First-principles data

## Sr7Nb6O21 (space group R-3, #148)
r2SCAN results
bulk modulus: 144 GPa

## ScZr4 (space group Imma, #74)
r2SCAN results
bulk modulus: 85 GPa

## La3Pd8Ag (space group R3m, #160)
r2SCAN results
bulk modulus: 109 GPa

## FeRhF6 (space group R-3, #148)
r2SCAN+U results
bulk modulus: 43 GPa

## YNiPt (space group Imma, #74)
r2SCAN results
bulk modulus: 155 GPa

## La2Pd3PtIn2 (space group P3m1, #156)
r2SCAN results
bulk modulus: 92 GPa

## ScNi5Sb (space group P4/mmm, #123)
r2SCAN results
bulk modulus: 150 GPa

## MgPdPtAu (space group Pmmm, #47)
r2SCAN results
bulk modulus: 158 GPa